Computed values

DFT-r2SCAN run on Ta₂TiRh₉ in P3̄m1 (remark: without LO-TO splitting) finished: highest-frequency Γ mode without LO–TO splitting = 261 cm^-1
GFN1-xTB (tight binding) run on NiAs-type aluminium arsenide, +2.4% biaxial strain in the (0001) plane (remark: doubtful: it relaxed to a cell whose proportions differ from the given one's by over 8%) finished: lowest optical phonon frequency at Γ (imaginary shown as negative) = 115.9 cm^-1
DFT-PBEsol run on ordered In₀.₇₅Ga₀.₂₅P₀.₇₅Sb₀.₂₅ in Pmm2 finished: formation energy = -0.16 eV per atom
DFT-HSE06 run on NiCu₂ in Cmcm finished: average DOS within approximately ±0.4 eV of the Fermi level = 0.294 states/eV per atom, highest zone-center phonon frequency of the computed cell = 257.6 cm^-1
SevenNet-l3i5 (machine-learned potential) run on ScHgGaAl in Pmmm finished: lowest optical phonon frequency at Γ (imaginary shown as negative) = 65.86 cm^-1
DD-r²SCANH run on Ti₂N₂O in I4/mmm, on the lattice of Zr2N2O finished: calculated band gap E_g = 1.90 eV
DFT-PBEsol run on zinc telluride in P6₄22, -2.4% uniaxial strain along [1-100] finished: strain energy per atom = 3.587 meV atom⁻¹, uniaxial stress (tension positive) = -1.674 GPa
PBEsol+D3(BJ) run on GaB2P2Sb in P3m1 finished: average volume per atom = 16.2 A^3/atom
PBEsol+D3(BJ) run on elemental nitrogen in C2/c, at 2 GPa finished: average volume per atom = 15.5 A^3/atom
DFT-r2SCAN run on LaHfNbO₆ in P3̄1c, +0.5% biaxial strain in the (0001) plane finished: strain energy per atom = 0.668 meV atom⁻¹, avg. in-plane stress (+ = tension) = 1.491 GPa
DFT-r2SCAN run on Mg₃TiPd₄ in P4/mmm finished: density ρ = 7.154 g/cm^3, ⟨d_NN⟩ = 2.717 angstrom, lattice parameter a = 3.114 angstrom, lattice parameter c = 13.08 angstrom, mean Ti-site bond distance (CN = 14) = 2.885 angstrom
DFT-PBEsol run on Ca₂CuSi in Fm3̄m (remark: without LO-TO splitting) finished: highest-frequency Γ mode without LO–TO splitting = 239 cm^-1
DFT-HSE06 run on CaAl₂Si₂ in P6₃/mmc finished: calculated band gap E_g = 0.00 eV; vs measured: CaAl2Si2 (CaAl2Si2 type, P-3m1): band gap 0 eV (a metal, no gap)
HISS run on Mo₂Ag₂Cu in I4mm, +2.4% uniaxial strain along [001], other dimensions held finished: calculated band gap E_g = 0.00 eV
DFT-PBEsol run on CrWCl₅F in P1 (remark: not the ground state) finished: calculated band gap E_g = 0.00 eV
DFT-PBEsol run on ordered In₀.₄Sc₀.₂Al₀.₄N in R3m (remark: doubtful) finished: average electronic part of the relative permittivity = 6.414, polarization-averaged long-wavelength refractive index = 2.533
DFT-PBEsol run on HfRhNiCu in Pmmm, +1.6% biaxial strain in the (001) plane finished: average DOS within approximately ±0.2 eV of the Fermi level = 0.268 states/eV per atom, Fermi-surface average of v_F = 3.107 10⁵ m/s, avg. in-plane stress (+ = tension) = 4.366 GPa
PET-OMat-S (machine-learned potential) run on Na4CuNCl2 in Immm finished: average volume per atom = 22.4 A^3/atom
DFT-r2SCAN run on HgCd3SeTe3 in P3m1 finished: formation energy = -0.50 eV per atom
DFT-r2SCAN run on IrCu₂Al₃ in Cmmm finished: average DOS within approximately ±0.2 eV of the Fermi level = 0.221 states/eV per atom, isotropically averaged Drude plasma energy = 5.401 eV, direction-averaged ρλ = 14.86 10⁻¹⁶ Ω m²
HSE12 run on Ir5Ni in P4/mmm, +2% biaxial strain in the (110) plane finished: calculated band gap E_g = 0.00 eV
DFT-r2SCAN run on Mo₂SnC in P6̄m2 finished: average volume per atom = 14.5 A^3/atom
Stillinger-Weber (force field) run on zinc-blende mercury(II) telluride, +3% uniaxial strain along [111] finished: strain energy per atom = 4.359 meV atom⁻¹, uniaxial stress (tension positive) = 1.403 GPa
DFT-HSE06 run on titanium monosulphide in P6̄2m finished: lowest optical phonon frequency at Γ (imaginary shown as negative) = 102.7 cm^-1